We ran r²SCAN on Li5Ba6Cu5MgGe4Si2S24 in P1 and found that its D_calc is 3.60 g/cm^3, its formation energy with respect to competing phases is 30 meV atom⁻¹ and its energy of cohesion is 4.19 eV/atom. We ran r²SCAN on V2W2O11 in C2/m, #12 and found that its D_calc is 5.42 g/cm^3, its formation energy with respect to competing phases is 23 meV atom⁻¹ and its energy of cohesion is 6.14 eV/atom. We ran r²SCAN+rVV10 on Pb3MgSe4 in R-3m, #166 and found that its D_calc is 7.45 g/cm^3, its formation energy with respect to competing phases is 37 meV atom⁻¹ and its energy of cohesion is 3.57 eV/atom. We ran r²SCAN on Eu3ClF6 in P6_3/m, #176 and found that its D_calc is 6.13 g/cm^3, its formation energy with respect to competing phases is -23 meV atom⁻¹, its energy of cohesion is 5.35 eV/atom and its Fermi-level density of states is 1.51 per eV per atom.